Within DFT (r2SCAN), CaZn2Al2 [Cmme] is found to have a cell length a of 5.892 angstrom, a lattice parameter b of 5.899 angstrom and a c-axis length of 11.06 angstrom.

Hf₃ZrN₃ [R3m, rhombohedral] was studied in DFT (r2SCAN), where its cell length a equals 3.205 angstrom, its c-axis length equals 31.64 angstrom, its ρ_calc equals 11.84 g/cc, its mean nearest-neighbour (NN) spacing equals 2.258 angstrom and its shortest interatomic distance equals 2.220 angstrom.

Within DFT (r2SCAN), Zr4MoIr3 [I4/mmm] is found to have a cell length a of 4.695 angstrom and a c-axis length of 12.96 angstrom.

Within DFT (r2SCAN), CaIr2RhAl4 [R-3m] is found to have a cell length a of 4.204 angstrom and a c-axis length of 26.22 angstrom.

Within DFT (r2SCAN), Be substituting for Al in ZnAl2O4 spinel [Fd-3m] (1 in 8) is found to have a cell length a of 8.041 angstrom, an average bond length at the dopant site (6 nearest neighbors) of 1.892 angstrom and a ΔV_atom/V_atom of -1.474 %.

Co on the Ni site (next to 3 Ga, 1 La, 3 Ni and 3 Y) in LaYNi₄Ga₂ [P6̄m2, hexagonal] (sublattice concentration 1/16) was studied in DFT (r2SCAN), where its cell length a equals 4.141 angstrom, its c-axis length equals 9.298 angstrom, its average bond length at the dopant site (10 nearest neighbors) equals 2.662 angstrom and its ΔV_atom/V_atom equals -0.006 %.

Cr3Ga4 [C2/m] was studied in DFT (r2SCAN), where its cell length a equals 9.979 angstrom, its lattice parameter b equals 7.811 angstrom and its c-axis length equals 7.745 angstrom.

Ti on the Nb site in Ta₅NbRh₂ [P4̄m2, tetragonal] (sublattice concentration 1/4) was studied in DFT (r2SCAN), where its cell length a equals 5.144 angstrom, its c-axis length equals 5.112 angstrom, its average bond length at the dopant site (14 nearest neighbors) equals 2.976 angstrom and its ΔV_atom/V_atom equals -0.361 %.